crystal & space group & system & lab value & method & remark & static dielectric constant \\
\hline
SrSnO3 & C2/m & on the lattice of CaSnO3 & unstrained SrSnO3 (perovskite, Pnma): static permittivity = 18 (ceramic, 293 K, at 1 MHz) & DFT (PBEsol) & - & 11.5 \\
AuCsKP & P21/m & at a pressure of 2 GPa & - & DFT (PBEsol) & doubtful & 12.5 \\
CaO3Ti & R3c & - & CaO3Ti (perovskite, Pnma): static permittivity = 160 (ceramic, 298 K) & r2SCAN+D3(BJ) & - & 59.9 \\
BaMg2O3 & Immm & - & - & r2SCAN meta-GGA & - & 15.2 \\
Ba2O6SeSr & Fm-3m & - & - & r2SCAN meta-GGA & - & 16.8 \\
YTaO4 & I41/amd & - & - & DFT (PBEsol) & - & 12.3 \\
Ba4H4At3I & I4mm & - & - & r2SCAN meta-GGA & - & 10.0 \\
O6SbScZn2 & R3 & +3.6% uniaxial deformation along [0001], cell otherwise fixed & - & DFT (PBEsol) & - & 24.2 \\
AgCu2PS4 & Pmn21 & -1.6% (001) biaxial strain & - & DFT (PBEsol) & - & 10.7 \\
AsAuKRb & P21/m & - & - & DFT (PBEsol) & doubtful & 12.7 \\
MgZnTe2 & P-4m2 & -2.25% biaxial strain in the (001) plane & - & r2SCAN meta-GGA & - & 8.7 \\
GaH5Sr & P21 & fixed BaGaH5 cell & - & r2SCAN meta-GGA & - & 17.9 \\
N4O2TiZr3 & Cm & - & - & DFT (PBEsol) & doubtful & 48.6 \\
Ba2Cl6Sr & P-62m & shear strain of +4.5% between the [1-100] and [0001] directions & - & DFT (PBEsol) & - & 10.4 \\
shirokshinite (F2KMg2NaO10Si4) & - & uniaxial strain ε = -1.5% along [100] & - & r2SCAN meta-GGA & - & 6.1 \\
Ba2Cd2O2SeTe & P3m1 & fixed Ba2Zn2O2SeTe cell & - & r2SCAN+D3(BJ) & - & 9.7 \\